[DLPNO-CCSD(T)/CBS//B3LYP-D4 plus ωB97M-V/SMD solvation] the aqueous cleavage of the Si-Sn bond of SiF3-SnH3 (a cluster model of SiGeSn) by HF, 3 further explicit waters, etchant at 1 mol/L, an alternative to the lowest path found, associative path (remark: this method missed its lab check): Gibbs free energy barrier at 25 °C (largest rise from the reactants or any preceding minimum) = 66.8 kJ mol⁻¹
[transition-state theory on HSE06-D3(BJ)//r2SCAN+rVV10] NH2/NH-terminated amorphous Si3N4 (4.3 NH2/nm², 4.3 NH/nm²), HfCl4 adsorbed on a full inhibitor layer of benzenethiol (bound by PhSH + NH2* → C6H5S* + NH3; 3.4 per nm²), supercell area of 1.16 nm² (remark: not checked against measurements; one patch of a glass that a learned potential made; the slab has a lower form; with estimated vibrations): log10 of the rate constant for non-dissociative desorption in s⁻¹ at 150 °C = 11.0, log10 of the rate constant for non-dissociative desorption in s⁻¹ at 250 °C = 12.1, log10 of the rate constant for non-dissociative desorption in s⁻¹ at 350 °C = 12.8